Simulation summary

DFT-r2SCAN run on monoclinic RbBe₂F₅ [C2, #5], +4.5% shear strain between [001] and [010] (remark: without LO-TO splitting) finished: highest zone-center phonon = 971 cm⁻¹